Calculated properties

Ba3SbTe in P3m1 by vdW-DF3-opt2 -> enthalpy of formation -1.14 eV/atom
Na7CuMo4O16 in P2/m by r2SCAN -> enthalpy of formation -2.12 eV/atom
CaHgSn2As2 in P-3m1 by r2SCAN+rVV10 -> enthalpy of formation -0.49 eV/atom
TaNi2Pd in P2_1/m by r2SCAN -> enthalpy of formation -0.33 eV/atom
SnGe8 in P-3 by r2SCAN+rVV10 -> enthalpy of formation 0.02 eV/atom
w-BN in P6_3mc by r2SCAN -> enthalpy of formation -1.30 eV/atom [measured: formation enthalpy = -262 kJ/mol (w-BN (wurtzitic), 298 K, derived from measured w-BN to h-BN transformation enthalpy, differential scanning calorimetry)]
rhombohedral Sb2Te3 in R-3m by r2SCAN+rVV10 -> enthalpy of formation -0.13 eV/atom [measured: formation enthalpy = -56.5 kJ/mol (rhombohedral, 298 K)]
Fe5Pt2 in I4/mmm by r2SCAN -> enthalpy of formation -0.14 eV/atom